4H-SiC [#186], carbon–carbon defect pair (C_i–C_i), 4H polytype, charge +1, Cs symmetry by HSE06 at r²SCAN's lattice → shortest C–C bond length at the defect 1.321 Å